Simulation summary

Task: estimate the PBEsol result for the (11-20) surface of LaYS3 (P3m1) (6.7 Å film).
Answer: specific surface energy 0.77 J/m^2

Task: estimate the LDA result for a neutral Li interstitial defect (Li_i) in ZnAl2O4 spinel (28-site supercell).
Answer: largest displacement of a host atom 0.299 Å

Task: estimate the PBEsol result for GeSi3 (R3m).
Answer: calculated width of the largest electronic gap close to E_F 0.476 eV and calculated energy of the lowest unoccupied state relative to the highest occupied state 0.476 eV

Q: What does revPBE give for the (001) MoPt2-type VNi2 surface (18.8 Å thick film) (remark: doubtful: it includes the strain energy of another functional's geometry)?
A: The specific surface energy is 2.47 J/m^2.